DFT results

We ran r2SCAN+rVV10 on Li2MgSiS4 [Pmn21] and found that its r2SCAN phonon thermal conductivity in the a direction at 300 K from Boltzmann transport theory is 11.62 W m⁻¹ K⁻¹, its lattice thermal cond. κ_latt ∥ b (T = 300 K, r2SCAN, Boltzmann eq.) is 6.34 W m⁻¹ K⁻¹, its κ_L,c(300 K) from DFT (r2SCAN) + phonon BTE is 11.74 W m⁻¹ K⁻¹, its phonon MFP at 50% of cumulative κ_L at 300 K from the Boltzmann transport equation with r2SCAN is 89.1 nm, its κ_L (avg., isotopically pure, 300 K, r2SCAN-BTE) is 10.08 W m⁻¹ K⁻¹ and its r2SCAN BTE 4ph share of heat-carrying phonon scattering at T = 300 K is 11.0 %.

We ran r2SCAN on Ca₃Zn₂P₄ [No. 12] (remark: without scattering by electrons) and found that its r2SCAN phonon thermal conductivity in the a direction at 300 K from Boltzmann transport theory is 3.38 W m⁻¹ K⁻¹, its lattice thermal cond. κ_latt ∥ b (T = 300 K, r2SCAN, Boltzmann eq.) is 4.78 W m⁻¹ K⁻¹, its κ_L,c(300 K) from DFT (r2SCAN) + phonon BTE is 3.18 W m⁻¹ K⁻¹, its κ_L (avg., isotopically pure, 300 K, r2SCAN-BTE) is 3.91 W m⁻¹ K⁻¹ and its lattice thermal conductivity along the most conductive direction at 300 K (BTE, r2SCAN) is 4.78 W m⁻¹ K⁻¹.